| Formula | Space group | Method | Result |
|---|---|---|---|
| Pb3Ti2O7 | I4/mmm | HSE06 | theoretical smallest direct gap 3.07 eV; theoretical band gap including spin-orbit coupling 2.59 eV |
| Rb₂AgNbS₄(011) | Fddd | r²SCAN | surface energy 0.1 J/m² |